DFT results

With ωB97M-V without VV10//ωB97X-D3(BJ), we obtain for gaseous Hf(NMe2)2(OMe) (name: bis(dimethylamido)(methoxo)hafnium) a μ$_{tot}$ of 0.40 D.

Calculations on the reaction [C11H19O2]* + HfCp(NMe2)3 → NMe2* + [C11H19O2]Hf(C5H5)(NMe2)2* (HfCp(NMe2)3 = (cyclopentadienyl)tris(dimethylamido)hafnium) at a full inhibitor layer of 2,2,6,6-tetramethyl-3,5-heptanedione (enol) (bound by Hthd + OH* → C11H19O2* + H2O; 1.7 per nm²), less one molecule per cell, on a-HfO$_{2}$ (6.7 OH/nm²) (1.19 nm² periodic slab, gas held at 10 Pa) with transition-state theory on r2SCAN+rVV10 (remark: not checked against measurements; a product has no bond to the surface, and might desorb; from a constrained structure, not a true saddle; one patch of a glass that a learned potential made; with estimated vibrations) yield a log10 of the net rate per site in s⁻¹ at 150 °C, ignoring competing reactions of -22.6, a log10 of the net rate per site in s⁻¹ at 250 °C, ignoring competing reactions of -19.1 and a log10 of the net rate per site in s⁻¹ at 350 °C, ignoring competing reactions of -16.7.